First-principles data

When Ba2BiHfO6 (No. 87) is calculated with r2SCAN, the DOS(EF) is 0.25 per eV per atom.
When Y3Fe7Co2 (No. 166) is calculated with r2SCAN, the ωp is 3.04 eV, the vF,rms is 3.13 ×10⁵ m/s, the ρ·λ is 19.3 ×10⁻¹⁶ Ω m², the ωp,min is 2.29 eV, the plasma frequency along the direction where it is highest is 3.35 eV and the ρλ along the most favorable axis is 15.8 ×10⁻¹⁶ Ω m².
When Nb2PtSe4S2 (No. 12) is calculated with r2SCAN+rVV10, the mean atomic volume is 21.5 Å³/atom.
We ran r2SCAN on La2SbO2 (No. 139) and found that its imaginary part of the interband dielectric function at 0.5 eV is 0.13, its imaginary part of the interband dielectric function at 0.75 eV is 0.04, its imaginary part of the interband dielectric function at 1 eV is 0.04, its imaginary part of the interband dielectric function at 1.25 eV is 0.16, its imaginary part of the interband dielectric function at 1.5 eV is 0.15 and its imaginary part of the interband dielectric function at 2 eV is 0.07.
When Nb5Sn (No. 65) is calculated with r2SCAN, the unscreened plasma energy of the conduction electrons is 3.85 eV, the lowest of the three principal unscreened plasma energies is 3.33 eV, the energy of the lowest plasmon mode is 20.21 eV, the plasmonic quality factor −ε1/ε2 at 633 nm is 0.14, the solar absorptance αs (opaque) is 38 % and the daylight transmittance of a 10 nm film is 21 %.
When Ag12In3Sn (No. 123) is calculated with r2SCAN, the average atomic basin volume of silver from Bader analysis is 18.3 Å3, the average atomic basin volume of indium from Bader analysis is 18.4 Å3 and the average atomic basin volume of tin from Bader analysis is 20.6 Å3.
When CaAuZn5 (Pnma) is calculated with r2SCAN, the occupation n_5d per Au atom is 9.8, the gold 5d band centre (filled states only, Fermi level at zero) is -4.87 eV, the occupation n_3d per Zn atom is 10 and the zinc 3d band centre (filled states only, Fermi level at zero) is -7.71 eV.
We ran r2SCAN+rVV10 on Y6ScSe8 (No. 225) and found that its bulk elastic modulus is 76 GPa.